Calculated properties

Ga–N bond cleavage in Ga(OH)2(H2O)-NHGa(OH)2(H2O) (a cluster model of GaN) by HF together with H3O⁺ in aqueous solution (3 further explicit waters, etchant at 1 mol/L, its parts already together, a path on which the metal first binds the new group) was studied in ωB97M-V/C-PCM//B3LYP-D4 (remark: this method missed its lab check; the change with temperature is unreliable; the metal has fewer neighbors than in many solids, so may react far more easily than its film; the metal may hold too few waters; ωB97M-V's barriers on metals are below measured ones; forms with a further bridge, which can be much lower, were left out), where its log10 of the Eyring rate per bond in s⁻¹ (80 °C, 1 mol/L of preassociated etchant) equals 0.8.

the reaction SiF3-OSi(CH3)3 + HF2⁻ (aqueous Si–O cleavage, cluster model for silylated oxides or low-k films) (3 further explicit waters, etchant at 1 mol/L, associative path) was studied in r2SCAN-D4/SMD//B3LYP-D4 (remark: this method missed its lab check; the change with temperature is unreliable; rough, as its top isn't a saddle), where its log10 of the Eyring rate per bond in s⁻¹ (80 °C, 1 mol/L of etchant) equals 7.2.

Within ωB97M-V/C-PCM//B3LYP-D4, cleavage of the Si–O bond in Si(CH3)2F-OSiH3, a molecular model of low-k organosilicate glass, by aqueous H3PO4 (3 further explicit waters, etchant at 1 mol/L, associative path) (remark: this method missed its lab check; the change with temperature is unreliable) is found to have a log10 of the Eyring rate per bond in s⁻¹ (80 °C, 1 mol/L of etchant) of -3.1 and a log10 of the Eyring rate per bond in s⁻¹ (160 °C, 1 mol/L of etchant) of -2.2.

Within PBE0-D3(BJ)/SMD//B3LYP-D4, the aqueous oxidation of the Si-H bond of Si(SiH3)3-H (a cluster model of silicon) by H2O2 with H3O⁺ (3 further explicit waters, etchant at 1 mol/L, its parts already together, one-step oxidation) (remark: this method missed its lab check; the change with temperature is unreliable) is found to have a log10 of the Eyring rate per bond in s⁻¹ (80 °C, 1 mol/L of preassociated etchant) of -5.5.

Ge–Si bond oxidation by peracetic acid in water (GeH3–SiH3 cluster model of SiGe) (3 further explicit waters, etchant at 1 mol/L, one-step oxidation) was studied in LC-ωPBE-D3(BJ)/SMD//B3LYP-D4 (remark: this method missed its lab check; the change with temperature is unreliable; ωB97M-V's barriers for Ge and SiGe are far above those from measured etch rates), where its log10 of the Eyring rate per bond in s⁻¹ (80 °C, 1 mol/L of etchant) equals -8.0.

Within DLPNO-CCSD(T)/CBS//B3LYP-D4 plus ωB97M-V/SMD solvation, the aqueous cleavage of the Si-N bond of Si(NH2)3-NH2 (a cluster model of silicon nitride) by F⁻ with NH4⁺ (3 further explicit waters, etchant at 1 mol/L, its parts already together, associative path) (remark: this method missed its lab check; the change with temperature is unreliable; ωB97M-V's Si-N barriers are far below those from measured etch rates) is found to have a log10 of the Eyring rate per bond in s⁻¹ (80 °C, 1 mol/L of preassociated etchant) of 5.2.

the Nb-O hydrolysis step in acidic wet etching of Nb2O5 (modeled by the NbO(OH)2-ONbO(OH)2 cluster) with aqueous H3O⁺ (3 further explicit waters, etchant at 1 mol/L, hydrolysis) was studied in ωB97M-V/C-PCM//B3LYP-D4 (remark: this method missed its lab check; the change with temperature is unreliable; rough, as its top isn't a saddle; the metal has fewer neighbors than in many solids, so may react far more easily than its film; the metal may hold too few waters; ωB97M-V's barriers on metals are below measured ones; forms with a further bridge, which can be much lower, were left out), where its log10 of the Eyring rate per bond in s⁻¹ (80 °C, 1 mol/L of etchant) equals 1.8 and its log10 of the Eyring rate per bond in s⁻¹ (160 °C, 1 mol/L of etchant) equals 3.3.

the aqueous cleavage of the Si-Si bond of SiH2F-SiH3 (a cluster model of silicon) by F⁻ (3 further explicit waters, etchant at 1 mol/L, associative path) was studied in ωB97M-V/C-PCM//B3LYP-D4 (remark: this method missed its lab check; the change with temperature is unreliable; rough, as its top isn't a saddle), where its log10 of the Eyring rate per bond in s⁻¹ (80 °C, 1 mol/L of etchant) equals 2.9.

Within r2SCAN-D4/SMD//B3LYP-D4, the aqueous cleavage of the Si-N bond of SiF-NH at a corner of the cage Si4(NH)6, whose other corners bear H (a cluster model of silicon nitride) by water (3 further explicit waters, in pure water, associative path) (remark: this method missed its lab check; the change with temperature is unreliable; ωB97M-V's Si-N barriers are far below those from measured etch rates) is found to have a log10 of the Eyring rate per bond in s⁻¹ (80 °C, in pure water) of 2.3 and a log10 of the Eyring rate per bond in s⁻¹ (160 °C, in pure water) of 2.5.

Within LC-ωPBE-D3(BJ)/SMD//B3LYP-D4, the aqueous cleavage of the Sn-O bond of Sn(OH)3-OIn(OH)2(H2O) (a cluster model of an oxide of In, Ga, Zn or Sn, such as IGZO or ITO) by H2O2 (keeping its O-O bond) (3 further explicit waters, etchant at 1 mol/L, a path on which the metal first binds the new group) (remark: this method missed its lab check; the change with temperature is unreliable; the metal has fewer neighbors than in many solids, so may react far more easily than its film; the metal may hold too few waters; ωB97M-V's barriers on metals are below measured ones; forms with a further bridge, which can be much lower, were left out) is found to have a log10 of the Eyring rate per bond in s⁻¹ (80 °C, 1 mol/L of etchant) of 6.0.

Within r2SCAN-D4/SMD//B3LYP-D4, the aqueous cleavage of the Si-Si bond of Si(SiH3)2F-SiH3 (a cluster model of silicon) by F⁻ (3 further explicit waters, etchant at 1 mol/L, associative path) (remark: this method missed its lab check; the change with temperature is unreliable) is found to have a log10 of the Eyring rate per bond in s⁻¹ (80 °C, 1 mol/L of etchant) of 0.7.

Si-O bond breaking by OH⁻(aq) in SiO2 modeled as a Si(OH)2F-OSi(OH)3 cluster (1 further explicit water, etchant at 1 mol/L, associative path) was studied in r2SCAN-D4/SMD//B3LYP-D4 (remark: this method missed its lab check; the change with temperature is unreliable; with so few waters the separated reactants lie too high, so the etchant seems too reactive), where its log10 of the Eyring rate per bond in s⁻¹ (80 °C, 1 mol/L of etchant) equals 6.4.

the reaction of aqueous HF with SiH(SiH3)2-H (a cluster model of silicon) that breaks the Si-H bond (3 further explicit waters, etchant at 1 mol/L, associative path) was studied in DLPNO-CCSD(T)/CBS//B3LYP-D4 plus ωB97M-V/SMD solvation (remark: this method missed its lab check; the change with temperature is unreliable), where its log10 of the Eyring rate per bond in s⁻¹ (80 °C, 1 mol/L of etchant) equals -3.5.

the cleavage of the Ge–Ge bond in GeH(GeH3)(OH)-GeH3 (Ge cluster model) by F⁻ in aqueous solution (3 further explicit waters, etchant at 1 mol/L, direct path with no adduct) was studied in ωB97M-V/C-PCM//B3LYP-D4 (remark: this method missed its lab check; the change with temperature is unreliable; ωB97M-V's barriers for Ge and SiGe are far above those from measured etch rates), where its log10 of the Eyring rate per bond in s⁻¹ (80 °C, 1 mol/L of etchant) equals -5.6.

Within PBE0-D3(BJ)/SMD//B3LYP-D4, the aqueous cleavage of the Si-Si bond of SiH2-SiH2 in the ring SiH2(SiH2)3 (a cluster model of amorphous silicon) by F⁻ (3 further explicit waters, etchant at 1 mol/L, associative path) (remark: this method missed its lab check; the change with temperature is unreliable) is found to have a log10 of the Eyring rate per bond in s⁻¹ (80 °C, 1 mol/L of etchant) of 3.2.

Within r2SCAN-D4/SMD//B3LYP-D4, the aqueous cleavage of the Ge-H bond of Ge(GeH3)2F-H (a cluster model of germanium) by F⁻ (3 further explicit waters, etchant at 1 mol/L, associative path) (remark: this method missed its lab check; the change with temperature is unreliable; ωB97M-V's barriers for Ge and SiGe are far above those from measured etch rates) is found to have a log10 of the Eyring rate per bond in s⁻¹ (80 °C, 1 mol/L of etchant) of -8.7.

Within PBE0-D3(BJ)/SMD//B3LYP-D4, aqueous-phase scission of the silicon–oxygen bond in SiF3-OSiH3 (a molecular model for SiO2) by H2SO4 (3 further explicit waters, etchant at 1 mol/L, its parts already together, associative path) (remark: this method missed its lab check; the change with temperature is unreliable) is found to have a log10 of the Eyring rate per bond in s⁻¹ (80 °C, 1 mol/L of preassociated etchant) of 1.2 and a log10 of the Eyring rate per bond in s⁻¹ (160 °C, 1 mol/L of preassociated etchant) of 1.6.

Within LC-ωPBE-D3(BJ)/SMD//B3LYP-D4, the aqueous cleavage of the Si-O bond of Si(OSiH3)2(SiH3)-OSiH3 (a cluster model of silicon's native oxide) by water (3 further explicit waters, in pure water, associative path) (remark: this method missed its lab check; the change with temperature is unreliable) is found to have a log10 of the Eyring rate per bond in s⁻¹ (80 °C, in pure water) of -2.9 and a log10 of the Eyring rate per bond in s⁻¹ (160 °C, in pure water) of -2.0.

the aqueous cleavage of the Si-N bond of SiF3-N(SiH3)2 (a cluster model of silicon nitride) by HF2⁻ with NH4⁺ (3 further explicit waters, etchant at 1 mol/L, its parts already together, associative path) was studied in ωB97M-V/C-PCM//B3LYP-D4 (remark: this method missed its lab check; the change with temperature is unreliable; rough, as its top isn't a saddle; ωB97M-V's Si-N barriers are far below those from measured etch rates), where its log10 of the Eyring rate per bond in s⁻¹ (80 °C, 1 mol/L of preassociated etchant) equals 6.2.

aqueous-phase HF2⁻-induced scission of the silicon–oxygen bond in Si(OH)3-OPO(OH)2 (a cluster representing phosphorus-doped silica glass) (3 further explicit waters, etchant at 1 mol/L, associative path) was studied in PBE0-D3(BJ)/SMD//B3LYP-D4 (remark: this method missed its lab check; the change with temperature is unreliable), where its log10 of the Eyring rate per bond in s⁻¹ (80 °C, 1 mol/L of etchant) equals 7.5.

Within ωB97M-V/C-PCM//B3LYP-D4, the aqueous cleavage of the Si-Br bond of Si(SiH3)3-Br (a cluster model of silicon after a halogen's etch) by water (helped by NH4⁺) (3 further explicit waters, etchant at 1 mol/L, associative path) (remark: this method missed its lab check; the change with temperature is unreliable) is found to have a log10 of the Eyring rate per bond in s⁻¹ (80 °C, 1 mol/L of etchant) of 5.2.

the aqueous cleavage of the Si-O bond of Si(OH)2(O⁻)-OSiH3 (a cluster model of SiO2 in an alkali) by OH⁻ (3 further explicit waters, etchant at 1 mol/L, associative path) was studied in r2SCAN-D4/SMD//B3LYP-D4 (remark: this method missed its lab check; the change with temperature is unreliable; continuum solvation is poor at so high a charge), where its log10 of the Eyring rate per bond in s⁻¹ (80 °C, 1 mol/L of etchant) equals 4.2.

the aqueous cleavage of the Si-N bond of Si(NH2)F2-NHSiH3 (a cluster model of silicon nitride) by water (helped by H3PO4) (3 further explicit waters, etchant at 1 mol/L, associative path) was studied in PBE0-D3(BJ)/SMD//B3LYP-D4 (remark: this method missed its lab check; the change with temperature is unreliable; probably overstates the barrier, as another protonated group would leave first; ωB97M-V's Si-N barriers are far below those from measured etch rates), where its log10 of the Eyring rate per bond in s⁻¹ (80 °C, 1 mol/L of etchant) equals 4.0 and its log10 of the Eyring rate per bond in s⁻¹ (160 °C, 1 mol/L of etchant) equals 4.7.

Within ωB97M-V/C-PCM//B3LYP-D4, aqueous-phase scission of the tin–oxygen bond in Sn(OH)3-OSn(OH)3 (a molecular model for SnO2) by H3PO4 (3 further explicit waters, etchant at 1 mol/L, a path on which the metal first binds the new group) (remark: this method missed its lab check; the change with temperature is unreliable; rough, as its top isn't a saddle; the metal has fewer neighbors than in many solids, so may react far more easily than its film; the metal may hold too few waters; ωB97M-V's barriers on metals are below measured ones; forms with a further bridge, which can be much lower, were left out) is found to have a log10 of the Eyring rate per bond in s⁻¹ (80 °C, 1 mol/L of etchant) of 3.5 and a log10 of the Eyring rate per bond in s⁻¹ (160 °C, 1 mol/L of etchant) of 5.1.